{"formula": "aqueous cleavage of the Si-O bond of Si(OH)3-OH by water (helped by F⁻)", "case": "3 further explicit waters, etchant at 1 mol/L, associative path", "xc": "ωB97M-V/C-PCM//B3LYP-D4", "remark": "this method missed its lab check", "free energy of the product complex with respect to the isolated reactants at 25 °C [kJ mol⁻¹]": 1.1}
{"formula": "the aqueous cleavage of the Si-O bond of Si(OH)2F-OSiH3 (a cluster model of SiO2) by HF", "case": "2 further explicit waters, etchant at 1 mol/L, associative path", "xc": "ωB97M-V/C-PCM//B3LYP-D4", "remark": "this method missed its lab check", "free energy of the product complex with respect to the isolated reactants at 25 °C [kJ mol⁻¹]": 16.1}
{"formula": "breaking of the silicon–oxygen bond of Si(OSiH3)(OH)2-OH, a cluster mimicking SiO2, by the F⁻ anion with the NH4⁺ cation in water", "case": "3 further explicit waters, etchant at 1 mol/L, its parts already together, associative path", "xc": "PBE0-D3(BJ)/SMD//B3LYP-D4", "remark": "this method missed its lab check", "free energy of the product complex with respect to the isolated reactants at 25 °C [kJ mol⁻¹]": 12.1}
{"formula": "H3PO4-mediated Si–O bond scission in the SiO2 model cluster Si(OH)3-OSiH3 in water", "case": "1 further explicit water, etchant at 1 mol/L, associative path", "xc": "LC-ωPBE-D3(BJ)/SMD//B3LYP-D4", "remark": "this method missed its lab check", "free energy of the product complex with respect to the isolated reactants at 25 °C [kJ mol⁻¹]": 29.4}
{"formula": "the aqueous oxidation of the Si-Ge bond of SiH2(GeH3)-GeH3 (a cluster model of SiGe) by H2O2", "case": "6 further explicit waters, etchant at 1 mol/L, multistep oxidation", "xc": "ωB97M-V/C-PCM//B3LYP-D4", "remark": "this method missed its lab check; a structure keeps a stray imaginary mode", "free energy of the product complex with respect to the isolated reactants at 25 °C [kJ mol⁻¹]": -380.0}
{"formula": "aqueous oxidation of the Si-H bond of Si(CH3)3-H (a cluster model of hydrogen-rich SiC or SiCO) by HO2⁻", "case": "3 further explicit waters, etchant at 1 mol/L, multistep oxidation", "xc": "PBE0-D3(BJ)/SMD//B3LYP-D4", "remark": "this method missed its lab check", "free energy of the product complex with respect to the isolated reactants at 25 °C [kJ mol⁻¹]": -421.8}
{"formula": "wet chemical oxidation of the Si-Ge bond in SiGe (cluster model Si(OH)3-Ge(SiH3)3) by HO2⁻ in water", "case": "3 further explicit waters, etchant at 1 mol/L, multistep oxidation", "xc": "ωB97M-V/C-PCM//B3LYP-D4", "remark": "this method missed its lab check", "free energy of the product complex with respect to the isolated reactants at 25 °C [kJ mol⁻¹]": -450.5}
{"formula": "the aqueous cleavage of the Si-Ge bond of Si(GeH3)(OH)2-GeH3 (a cluster model of SiGe) by F⁻", "case": "6 further explicit waters, etchant at 1 mol/L, associative path", "xc": "ωB97M-V/SMD//B3LYP-D4", "remark": "this method missed its lab check", "free energy of the product complex with respect to the isolated reactants at 25 °C [kJ mol⁻¹]": -74.9}
{"formula": "the aqueous cleavage of the Si-O bond of SiF3-OSiF3 (a cluster model of SiO2) by water", "case": "3 further explicit waters, in pure water, associative path", "xc": "r2SCAN-D4/SMD//B3LYP-D4", "remark": "this method missed its lab check", "free energy of the product complex with respect to the isolated reactants at 25 °C [kJ mol⁻¹]": -10.8}
{"formula": "aqueous cleavage of the Si-N bond of SiCl(OH)2-NHSiH3 (a cluster model of nitride with leftover Cl) by F⁻", "case": "3 further explicit waters, etchant at 1 mol/L, associative path", "xc": "DLPNO-CCSD(T)/CBS//B3LYP-D4 plus ωB97M-V/SMD solvation", "remark": "this method missed its lab check", "free energy of the product complex with respect to the isolated reactants at 25 °C [kJ mol⁻¹]": -34.7}
{"formula": "HBr-mediated Al–P bond scission in the AlP model cluster AlCl2(H2O)-PH2 in water", "case": "3 further explicit waters, etchant at 1 mol/L, its parts already together, a path on which the metal first binds the new group", "xc": "PBE0-D3(BJ)/SMD//B3LYP-D4", "remark": "this method missed its lab check; includes the metal's uptake of water; the metal may hold too few waters", "free energy of the product complex with respect to the isolated reactants at 25 °C [kJ mol⁻¹]": -68.6}
{"formula": "H3PO4-mediated In–Sb bond scission in the InSb model cluster In(OH)2(H2O)-SbH2 in water", "case": "3 further explicit waters, etchant at 1 mol/L, a path on which the metal first binds the new group", "xc": "r2SCAN-D4/SMD//B3LYP-D4", "remark": "this method missed its lab check; includes the metal's uptake of water; the metal may hold too few waters", "free energy of the product complex with respect to the isolated reactants at 25 °C [kJ mol⁻¹]": -12.1}
{"formula": "cleavage of the B–O bond in the borosilicate glass model cluster BF2–OSi(OH)3 by aqueous H3PO4 in the presence of H3O⁺", "case": "3 further explicit waters, etchant at 1 mol/L, its parts already together, associative path", "xc": "LC-ωPBE-D3(BJ)/SMD//B3LYP-D4", "remark": "this method missed its lab check", "free energy of the product complex with respect to the isolated reactants at 25 °C [kJ mol⁻¹]": -9.5}
{"formula": "F⁻-induced scission of the Sn–O bond of Sn(OH)3-OSi(OH)3 (a model cluster for Sn silicate) in water", "case": "3 further explicit waters, etchant at 1 mol/L, a path on which the metal first binds the new group", "xc": "PBE0-D3(BJ)/SMD//B3LYP-D4", "remark": "this method missed its lab check; includes the metal's uptake of water; the metal may hold too few waters; forms with a further bridge, which can be much lower, were left out", "free energy of the product complex with respect to the isolated reactants at 25 °C [kJ mol⁻¹]": -48.9}
{"formula": "Ge–Ge bond scission in GeH2(OH)-GeH3 (Ge cluster model) by aqueous OH⁻ in the presence of N(CH3)4⁺", "case": "3 further explicit waters, etchant at 1 mol/L, its parts already together, associative path", "xc": "ωB97M-V/C-PCM//B3LYP-D4", "remark": "this method missed its lab check", "free energy of the product complex with respect to the isolated reactants at 25 °C [kJ mol⁻¹]": 9.4}
{"formula": "the aqueous cleavage of the Si-N bond of Si(OH)3-NH2 (a cluster model of silicon nitride) by HF2⁻", "case": "1 further explicit water, etchant at 1 mol/L, associative path", "xc": "DLPNO-CCSD(T)/CBS//B3LYP-D4 plus ωB97M-V/SMD solvation", "remark": "this method missed its lab check; with so few waters the separated reactants lie too high, so the etchant seems too reactive", "free energy of the product complex with respect to the isolated reactants at 25 °C [kJ mol⁻¹]": -44.3}
{"formula": "aqueous-phase Si–O bond scission by H3PO4 + H3O⁺ in the SiO2 model cluster Si(OSiH3)F2-OSiH3", "case": "3 further explicit waters, etchant at 1 mol/L, its parts already together, associative path", "xc": "LC-ωPBE-D3(BJ)/SMD//B3LYP-D4", "remark": "this method missed its lab check", "free energy of the product complex with respect to the isolated reactants at 25 °C [kJ mol⁻¹]": 44.2}
{"formula": "aqueous cleavage of the Ge-Ge bond of Ge(OH)2-Ge on an edge of a ten-atom cage cut from germanium and capped with H, as on a (100) face (a cluster model of germanium) by HF2⁻", "case": "3 further explicit waters, etchant at 1 mol/L, associative path", "xc": "ωB97M-V/SMD//B3LYP-D4", "remark": "this method missed its lab check", "free energy of the product complex with respect to the isolated reactants at 25 °C [kJ mol⁻¹]": 16.7}
{"formula": "aqueous reaction in which water, with the aid of HF, breaks the Si-F bond on post-halogen-etch silicon (modeled as the cluster SiH(SiH3)2-F)", "case": "3 further explicit waters, etchant at 1 mol/L, direct path with no adduct", "xc": "ωB97M-V/C-PCM//B3LYP-D4", "remark": "this method missed its lab check", "free energy of the product complex with respect to the isolated reactants at 25 °C [kJ mol⁻¹]": 49.7}
{"formula": "the aqueous cleavage of the Si-Si bond of Si(SiH3)(OH)2-SiH3 (a cluster model of silicon) by F⁻", "case": "2 further explicit waters, etchant at 1 mol/L, associative path", "xc": "LC-ωPBE-D3(BJ)/SMD//B3LYP-D4", "remark": "this method missed its lab check", "free energy of the product complex with respect to the isolated reactants at 25 °C [kJ mol⁻¹]": -73.3}
{"formula": "Si–Si cleavage step in silicon wet etching by aqueous OH⁻ with N(CH3)4⁺ (cluster model SiH2(OH)-SiH3)", "case": "3 further explicit waters, etchant at 1 mol/L, its parts already together, associative path", "xc": "ωB97M-V/C-PCM//B3LYP-D4", "remark": "this method missed its lab check", "free energy of the product complex with respect to the isolated reactants at 25 °C [kJ mol⁻¹]": -119.3}
{"formula": "acid-hydrolytic rupture of the Si–N linkage of SiF3-N(SiH3)2 (a molecular model of silicon nitride) by H3O⁺ in aqueous media", "case": "1 further explicit water, etchant at 1 mol/L, associative path", "xc": "PBE0-D3(BJ)/SMD//B3LYP-D4", "remark": "this method missed its lab check; with so few waters the separated reactants lie too high, so the etchant seems too reactive", "free energy of the product complex with respect to the isolated reactants at 25 °C [kJ mol⁻¹]": -9.0}
{"formula": "aqueous reaction Si(OH)3-NHSiH3 + F⁻ (Si–N cleavage, SiN_x cluster model)", "case": "2 further explicit waters, etchant at 1 mol/L, associative path", "xc": "ωB97M-V/SMD//B3LYP-D4", "remark": "this method missed its lab check", "free energy of the product complex with respect to the isolated reactants at 25 °C [kJ mol⁻¹]": -12.7}
{"formula": "Si-C bond of SiF3-CH2NH2 cleaved by water in aqueous solution (a cluster model of an as-made or plasma-treated low-k film)", "case": "3 further explicit waters, in pure water, associative path", "xc": "LC-ωPBE-D3(BJ)/SMD//B3LYP-D4", "remark": "this method missed its lab check", "free energy of the product complex with respect to the isolated reactants at 25 °C [kJ mol⁻¹]": -162.0}